{"formula": "gallium zinc oxide (amorphous, 1 Ga per 1 Zn)", "case": "hydroxyl's O at interstitial H (charge +1)", "xc": "LAK with a full core hole on r2SCAN geometries", "remark": "such values missed their lab check; a learned potential made the glass; some sites include a lasting rearrangement of the glass", "mean of 32 site-resolved O K-edge NEXAFS onsets (threshold of 0.25 Mb, spectra broadened by 1 eV and calibrated to the experimental peak of ZnO) [eV]": 533.86, "min E_onset of the O K edge (32 sites, σ_abs = 0.25 Mb, broadening 1 eV, aligned to exp. ZnO peak) [eV]": 533.13, "highest site-resolved O K-edge NEXAFS onset (32 sites, threshold of 0.25 Mb, spectra broadened by 1 eV and calibrated to the experimental peak of ZnO) [eV]": 534.49, "SD (1σ) of the O K-edge XANES onset energy over 32 sites [eV]": 0.34, "arithmetic mean of the oxygen K-edge onsets of the 6 sites whose bonding environment is 2 Ga (defined at 0.25 Mb, 1 eV spectral broadening, energy axis calibrated with the measured ZnO peak) [eV]": 534.04, "mean O K-edge absorption threshold energy over the 12 sites coordinated to 1 Ga and 1 Zn (defined at 0.25 Mb, 1 eV broadening, energy axis calibrated on the measured ZnO peak) [eV]": 533.81}
{"formula": "a-In–Ga–Zn–O with cation ratio In:Ga:Zn = 2:1:3", "case": "O atom (neighbours Zn at 2.01 Å (which has 4 O), Zn at 2.09 Å (5 O), In at 2.16 Å (6 O), In at 2.30 Å (6 O)), sample 1, generated by quenching, no defect introduced, smeared by 1 eV, energy axis anchored to the peak position measured for ZnO", "xc": "LAK with a full core hole on r2SCAN geometries", "remark": "such values missed their lab check; a learned potential made the glass", "O K-edge XANES onset energy at σ = 0.25 Mb [eV]": 531.76, "O K-edge XAS centroid (528–548 eV) [eV]": 537.87, "1st peak energy in O K-XANES (of 2 peaks) [eV]": 534.0, "absorption peak position E_peak at the O K edge (peak 2 of 2) [eV]": 537.5}
{"formula": "gallium zinc oxide (amorphous, 5 Ga per 1 Zn)", "case": "O atom (neighbours Ga at 1.83 Å (which has 4 O), Ga at 1.91 Å (5 O), Zn at 2.03 Å (5 O)), sample 6, generated by quenching, no defect introduced, smeared by 1 eV, energy axis anchored to the peak position measured for ZnO", "xc": "r2SCAN with half a core hole", "remark": "such values missed their lab check; a learned potential made the glass", "O K-edge XANES onset energy at σ = 0.25 Mb [eV]": 532.21, "O K-edge XAS centroid (528–548 eV) [eV]": 538.97, "1st peak energy in O K-XANES (of 4 peaks) [eV]": 534.6, "absorption peak position E_peak at the O K edge (peak 2 of 4) [eV]": 537.5, "O K-edge XAS peak energy E_peak (3rd of 4) [eV]": 540.9, "O K-edge NEXAFS peak position (4th of 4) [eV]": 544.8}
{"formula": "a-In–Ga–Zn–O with cation ratio In:Ga:Zn = 1:1:2", "case": "O atom (neighbours Ga at 1.82 Å (which has 4 O), Zn at 1.93 Å (4 O), Ga at 1.93 Å (4 O); 2.91 Å from the defect) at an O vacancy (charge 0; the missing O was bonded to 2 In and 1 Ga; nearest metals Ga at 1.5 Å, In at 1.7 Å, In at 2.2 Å, Ga at 3.3 Å and Ga at 3.5 Å), spectral broadening 1 eV, measured ZnO peak used as the energy calibration standard", "xc": "r2SCAN with half a core hole", "remark": "such values missed their lab check; a learned potential made the glass", "O K-edge XANES onset energy at σ = 0.25 Mb [eV]": 532.20, "O K-edge XAS centroid (528–548 eV) [eV]": 539.14, "1st peak energy in O K-XANES (of 2 peaks) [eV]": 536.6, "absorption peak position E_peak at the O K edge (peak 2 of 2) [eV]": 541.8}